At the rev-vdW-DF2 level, surface-mediated loss of the CH₃N(CH₃)CH₂C(CH₃)O ligand, Ni(CH₃N(CH₃)CH₂C(CH₃)O)* → Ni* + CH₃N(CH₃)CH₂C(CH₃)O*, on Al/Ni-terminated NiAl(110) shows a Ni-C distance in the transition state (breaking bond) of 2.66 Å, a magnitude of the transition state's imaginary frequency (rigid slab) of 70 cm-1, a net Bader charge on the adsorbate in the transition state of -1.57 e and a zero-point correction to the forward barrier of -0.03 eV.